{"formula": "monoclinic hafnium oxide", "case": "Lu–Cu defect pair (Lu_Hf–Cuᵢ), charge -2, atom: Cu with 4 O at 1.96 to 2.38 Å, 4 Hf at 2.55 to 2.79 Å and 1 Lu at 2.60 Å, part of the defect", "xc": "r²SCAN", "net Bader charge on Cu in the ground state [e]": -0.04}
{"formula": "clean (111) surface of Cu₂O", "case": "surface Cu atom (bonded to O; 2.9 Å below the adsorbate-free surface's top heavy atom; one of 3 alike) beside reacted AlMe2(OiPr) (split into C4H10AlO (on Cu and O) and CH3 (on O)), coverage 0.81 per nm²", "xc": "r²SCAN on r²SCAN+rVV10 geometries", "remark": "another termination may be more stable; the surface is metastable, as it has a lower form; includes a rearrangement of the slab; other products may be lower", "Cu Bader charge (ground state) [e]": 0.25, "Bader charge of Cu with the core hole (hole charge included) [e]": 0.77, "range of initial-state Cu 2p3/2 core-level shifts among like atoms (max − min) [eV]": 0.20}
{"formula": "Ni2Si", "sg": "Pnma", "case": "Cu migration by the interstitial mechanism, axes b < a < c", "xc": "r²SCAN", "Bader charge on Cu in the most stable configuration [e]": -0.07, "μ(Cu) in the lowest-energy state [Bohr magnetons]": 0, "ΔV_rel (ground state) [Å3]": 17.8, "minimum Cu-Ni distance in the ground state [angstrom]": 2.14, "minimum Cu-Si distance in the ground state [angstrom]": 2.33}
{"formula": "uncovered (100) face of copper", "case": "surface Cu atom (bonded to 8 Cu, and to O of the adsorbate; 0.1 Å above the adsorbate-free surface's top heavy atom; one of 2 alike) beside intact adsorbed acetylacetone (enol), coverage 0.99 per nm²", "xc": "r²SCAN on r²SCAN+rVV10 geometries", "Cu Bader charge (ground state) [e]": 0.18, "Bader charge of Cu with the core hole (hole charge included) [e]": 0.67, "range of initial-state Cu 2p3/2 core-level shifts among like atoms (max − min) [eV]": 0.05}